Simulation summary

Formula; System; Theory; Remark; Formation energy relative to NH3(g) and H2(g) [eV]; Weakening of adsorption relative to the clean surface (positive if weaker) [eV]
NH2NH on Cl-precovered Rh(111) (4.0 Cl/nm²); 1.01 nm² of surface per periodic cell; optB88-vdW//rev-vdW-DF2; the same calculation in rev-vdW-DF2 missed its lab check on clean surfaces; 0.60; 0.12